{"compound": "alpha-quartz SiO2", "space_group": "P3221", "system": "Sb on Si's site", "method": "hybrid DFT (HSE06)", "remark": "this method missed its lab check", "highest stable charge state [e]": 1, "lowest stable charge state [e]": -1}
{"compound": "cubic yttrium oxide", "space_group": "Ia-3", "system": "Sr_{Y}, substitutional site 8a, coordination number 6 with O ligands, mean bond length at the site 2.28 Å", "method": "r2SCAN with HSE06 band edges", "remark": "a further charge may be stable; this method missed its lab check", "highest stable charge state [e]": 0.00, "lowest stable charge state [e]": -1}
{"compound": "C", "space_group": "Fd-3m", "system": "Ti on C's site", "method": "r2SCAN with HSE06 band edges", "remark": "this method missed its lab check", "highest stable charge state [e]": 1, "lowest stable charge state [e]": -1}
{"compound": "germanium", "system": "P_{i}", "method": "r2SCAN with HSE06 band edges", "remark": "a lower state may be missing; this method missed its lab check", "highest stable charge state [e]": 1, "lowest stable charge state [e]": -1}
{"compound": "cubic aluminum phosphide", "system": "Cr_{i}", "method": "hybrid DFT (HSE06)", "remark": "a lower state may be missing; a charge may not be stable; a further charge may be stable; this method missed its lab check", "highest stable charge state [e]": 2}
{"compound": "beta-silicon nitride", "system": "Ce_{Si}", "method": "hybrid DFT (HSE06)", "remark": "the carriers may be the host's own; a charge may not be stable; not checked against measurements", "highest stable charge state [e]": 1}
{"compound": "tetragonal perovskite barium titanate", "system": "N_{i}", "method": "DD-RSH-CAM", "remark": "the perfect host is probably unstable at 0 K; a lower state may be missing; a further charge may be stable; this method missed its lab check", "highest stable charge state [e]": 3, "lowest stable charge state [e]": -1}
{"compound": "orthorhombic HZO", "space_group": "Cmmm", "system": "B_{i}", "method": "hybrid DFT (HSE06)", "remark": "a lower state may be missing; a further charge may be stable; this method missed its lab check", "highest stable charge state [e]": 3}
{"compound": "sinoite (disilicon dinitride oxide)", "system": "Ru_{i}", "method": "r2SCAN with HSE06 band edges", "remark": "a lower state may be missing", "highest stable charge state [e]": 2}
{"compound": "orthorhombic GeAsSe", "space_group": "Pnna", "system": "H_{i}", "method": "r2SCAN+rVV10 with HSE06 band edges", "remark": "a lower state may be missing", "highest stable charge state [e]": 1, "lowest stable charge state [e]": -1}
{"compound": "aluminum arsenide", "system": "Ta_{Al}", "method": "DD-RSH-CAM", "highest stable charge state [e]": 2, "lowest stable charge state [e]": 0.00}
{"compound": "argutite (germanium dioxide)", "system": "Si_{O}", "method": "hybrid DFT (HSE06)", "remark": "a further charge may be stable", "highest stable charge state [e]": 4, "lowest stable charge state [e]": 0.00}
{"compound": "ferroelectric lithium niobate", "system": "B_{O}", "method": "hybrid DFT (HSE06)", "remark": "a further charge may be stable", "highest stable charge state [e]": 5, "lowest stable charge state [e]": -3}
{"compound": "tetragonal hafnium oxide", "system": "Bi_{Hf}", "method": "r2SCAN with HSE06 band edges", "remark": "this method missed its lab check", "highest stable charge state [e]": 1, "lowest stable charge state [e]": -1}
{"compound": "monoclinic arsenic triselenide", "system": "Cl_{Se}, 4e Wyckoff site, 2 As neighbours, mean distance 2.41 Å", "method": "r2SCAN+rVV10 with HSE06 band edges", "remark": "this method missed its lab check", "highest stable charge state [e]": 1, "lowest stable charge state [e]": -1}
{"compound": "cubic In4AsP3", "space_group": "P-43m", "system": "F_{P}, chemically ordered alloy", "method": "hybrid DFT (HSE06)", "highest stable charge state [e]": 2, "lowest stable charge state [e]": 0.00}